{"compound": "isolated O2 molecule on unsupported graphene perforated by a one-ring, six-atom pore", "method": "rev-vdW-DF2 on r2SCAN+rVV10 geometries", "remark": "r2SCAN+rVV10 missed its lab check on the few such cases measured; the molecule can also react with the sheet", "adsorption energy (in its physisorption well, negative if bound) [eV]": -0.165}
{"compound": "thermal ALD, Co(iPr-amd)2 → H2O, Co on Co(0001)", "system": "doses: 10 Pa for 2 s then 100 Pa for 10 s, with 5 s purges, iPr-amd: N,N'-diisopropylacetamidinate", "method": "a mean-field microkinetic model on rev-vdW-DF2 (worse than guessing on published processes)", "remark": "this model missed its lab check; may miss an oxide, with no Hubbard U; the precursor already loosens a ligand as it lands; the model has no sink for the precursor's carbon, so any that stays limits growth; saturation is unsure, as dense layers rebuild the surface; no growth of Co, with solid C favoured; that may be false, as this functional puts deposition too far uphill", "net Co growth per cycle (100 °C) [atoms/nm²]": 0.00}
{"compound": "cubic MgZn7Se8", "space_group": "#216", "system": "C_Mg, chemically ordered alloy", "method": "G0W0@r2SCAN + r2SCAN relaxation energies", "remark": "the host's gap may be too narrow; not converged with the cell's size; not checked against measurements", "transition level above valence band (+2/+1) [eV]": 1.23, "transition level above valence band (+1/0) [eV]": 1.60}
{"compound": "first activated complex in the wet etching of the Si-N bond of silicon nitride cluster Si(NH2)(OH)2-NH2 by HF2⁻ with NH4⁺ in water", "system": "3 further explicit waters, etchant at 1 mol/L, its parts already together, associative path; at this point: Si-F forms", "method": "ωB97M-V/SMD//B3LYP-D4", "Si-N Wiberg bond order (bond to the leaving group)": 0.51, "intrinsic atomic orbital charge on the central Si [e]": 1.85, "intrinsic atomic orbital charge on the leaving N [e]": -0.79, "Si-F Wiberg bond order (forming bond)": 0.14}
{"compound": "a-InGaO (In:Ga = 2:1)", "system": "In atom (bonded to 6 O; 3.67 Å from the defect) (the higher in coupling of 2 such) at an O vacancy (charge 0; the missing O was bonded to 2 In and 1 Ga; nearest metals In at 1.6 Å, Ga at 1.7 Å, In at 2.6 Å, In at 3.3 Å and In at 3.6 Å)", "method": "LAK on r2SCAN geometries", "remark": "such values missed their lab check, which had only other elements; a learned potential made the glass", "quadrupole coupling C_Q of ¹¹⁵In [MHz]": 420}
{"compound": "wet-etch step in which H3PO4 in water breaks the Hf-O bond of the HfO2 cluster model HfF3-OHf(OH)3", "system": "3 additional explicit waters, etchant concentration 1 mol/L, via initial coordination of the entering group to the metal", "method": "ωB97M-V/SMD//B3LYP-D4", "remark": "this method missed its lab check; in ωB97M-V/SMD it lies below a neighboring minimum, so is no barrier from that side; includes the metal's uptake of water; the metal may hold too few waters; forms with a further bridge, which can be much lower, were left out", "Gibbs energy of the first transition state relative to the separated reactants (Hf-O forms, 25 °C) [kJ/mol]": -114.3}
{"compound": "chlorine-doped cubic ZnS (space group F-43m), 3.12% S-site substitution, 8.0×10²⁰ cm⁻³", "system": "periodic dopants in charge state q = 0, undoped lattice parameters from r2SCAN, w/o SOC", "method": "HSE06 on r2SCAN geometries", "remark": "this method missed its lab check; the sampled k-points may miss some valleys", "rise of the absorption edge (undoped host with as many electrons in jellium) [eV]": 1.065, "optical effective mass (undoped host with as many electrons in jellium) [m_e]": 0.419, "unscreened plasma energy (undoped host with as many electrons in jellium) [eV]": 1.62}
{"compound": "vacancy-compensated Y-doped Hf0.75Zr0.25O2 in the antipolar Pbca structure, 12.5% Y on cation sites, 3.12% V_O on O sites", "system": "cell and ions relaxed to zero stress, single Hf21Zr7Y4O62 SQS cell", "method": "PBEsol", "shortest edge of the pseudocubic cell [Å]": 5.047, "middle edge of the pseudocubic cell [Å]": 5.110, "longest edge of the pseudocubic cell [Å]": 5.244}